Simulation summary

When monoclinic HfZr2TiSi4 (space group Pm, no. 6) (-3% biaxial strain in the (001) plane, other dimensions held) is calculated with PET-OMAD-S (machine-learned potential), the energy relative to the unstrained cell is 33.98 meV/atom and the mean in-plane stress, positive in tension is -11.77 GPa. When Gd2SeP (space group R-3m) (+1.5% biaxial strain in the (0001) plane) is calculated with GGA-PBEsol, the net moment is 0.00 μB/atom. Experiment gives unstrained K2GeF6 (P-3m1) a refractive index of 1.381 (at 589 nm, least principal value). We ran GGA-PBEsol on trigonal K2GeF6 (potassium germanium fluoride) (space group P-3m1, no. 164) (+1% uniaxial strain along [0001]) and found that its lowest optical phonon at the zone centre (negative if imaginary) is 74.72 cm⁻¹, its mean electronic relative permittivity is 2.096, its long-wavelength refractive index (mean over directions) is 1.448 and its birefringence (extraordinary less ordinary index) is -0.014. We ran GGA-PBE on tetragonal LaMn2Ge2 (space group I4/mmm, no. 139) (+3.38% shear strain between [001] and [100]) and found that its mean distance to the nearest neighbour is 2.577 Å, its shortest distance from La to its first shell of neighbours is 3.168 Å and its longest distance from La to its first shell of neighbours is 3.514 Å. Experimentally, unstrained SiC (α, P63mc) has an electron mass of 0.6 m_e (averaged effective mass). When hexagonal SiC (carborundum) (space group P-6m2, no. 187) (+3.6% biaxial strain in the (0001) plane) is calculated with r²SCAN+rVV10, the mean electron mass is 0.39 m_e. We ran GGA-PBEsol on tetragonal CdAl7 (space group P4/mmm, no. 123) and found that its lowest optical phonon at the zone centre (negative if imaginary) is 92.31 cm⁻¹. When tetragonal KLaSn2O6 (space group P4/mmm, no. 123) (-3% uniaxial strain along [001]) is calculated with GGA-PBEsol, the mean transverse strain is 0.773 %. When GaB3N3As (space group Pmm2) is calculated with revPBE+D3(BJ), the mean electron mass is 0.58 m_e. We ran GGA-PBEsol on trigonal ordered ZnS0.5Te0.5 (space group P3m1, no. 156) (remark: without LO-TO splitting) and found that its top optical phonon is 298 cm-1. We ran SevenNet-l3i5 (machine-learned potential) on Sc2MgO4 (space group R3m) and found that its bulk modulus is 142 GPa. When pyrochlore Y2Mn2O7 (-1.5% biaxial strain in the (001) plane) is calculated with SCAN, the largest spin moment on one atom is 2.777 μB. We ran GGA-PBE on monoclinic ordered Ga0.5Al0.5P (space group Cm, no. 8) (-2.25% uniaxial strain along [010], other dimensions held) and found that its energy relative to the unstrained cell is 5.447 meV/atom and its uniaxial stress, positive in tension is -3.654 GPa.